First-principles data

PET-MAD-S 1.6 (machine-learned potential) run on Ag4CaPSb (space group R3m, #160) finished: lowest optical phonon at the zone centre (negative if imaginary) = 47.79 cm⁻¹
SevenNet-0+D3(BJ) (machine-learned potential) run on Al2CO (space group P-6m2), at 9 GPa finished: lowest optical phonon at the zone centre (negative if imaginary) = 273.4 cm⁻¹
LDA run on ordered Mg0.5Zn0.5Cl2 (space group P-4m2, #115) finished: lowest optical phonon at the zone centre (negative if imaginary) = 44.21 cm⁻¹
LDA run on InAg7Se4 (space group C2/m) finished: lowest optical phonon at the zone centre (negative if imaginary) = -41.65 cm⁻¹
PBE+D3(BJ) run on ordered GaSe0.5S0.5 (space group P-6m2, #187) finished: lowest optical phonon at the zone centre (negative if imaginary) = 22.77 cm⁻¹
MACE-MPA-0 (machine-learned potential) run on As2HgMgO7 (space group C2, #5) (remark: doubtful: it relaxed to a cell whose proportions differ from the given one's by over 8%) finished: lowest optical phonon at the zone centre (negative if imaginary) = -95.98 cm⁻¹
PET-OMAD-S (machine-learned potential) run on ordered Cd0.5Hg0.5S0.5Te0.5 (space group R3m, #160), -1.5% equibiaxial strain in (0001) finished: lowest optical phonon at the zone centre (negative if imaginary) = 24.34 cm⁻¹
SevenNet-0 (machine-learned potential) run on ordered SnS0.5Se0.5 (space group P4/mmm, #123), under uniaxial strain of +0.8% in the [100] direction finished: lowest optical phonon at the zone centre (negative if imaginary) = -122.2 cm⁻¹
PBEsol run on ordered Mg0.5Zn0.5SnO3 (space group R3, #146) finished: lowest optical phonon at the zone centre (negative if imaginary) = 126.3 cm⁻¹
PBE run on CuO2Zn (space group P4/mmm, #123) finished: lowest optical phonon at the zone centre (negative if imaginary) = 133.4 cm⁻¹
PBEsol run on tetragonal barium titanate, +1.6% equibiaxial strain in (100) finished: lowest optical phonon at the zone centre (negative if imaginary) = -191.3 cm⁻¹
MACE-MPA-0 (machine-learned potential) run on ClCoMgP (space group I-4m2, #119) (remark: not the ground state) finished: lowest optical phonon at the zone centre (negative if imaginary) = -109.2 cm⁻¹
PBEsol run on dimagnesium carbide (space group Fm-3m, #225), under uniaxial strain of -1.2% in the [001] direction finished: lowest optical phonon at the zone centre (negative if imaginary) = 374.6 cm⁻¹, mean electronic relative permittivity = 8.700, long-wavelength refractive index (mean over directions) = 2.950
LDA run on BaBiClO2 (space group Cmcm, #63), -2% equibiaxial strain in (001) finished: lowest optical phonon at the zone centre (negative if imaginary) = 79.53 cm⁻¹
r2SCAN run on LaRbS2 (space group R-3m, #166) finished: lowest optical phonon at the zone centre (negative if imaginary) = 67.85 cm⁻¹
PBE run on Al4Sr (space group I4/mmm, #139), under uniaxial strain of +1.5% in the [001] direction finished: lowest optical phonon at the zone centre (negative if imaginary) = 69.36 cm⁻¹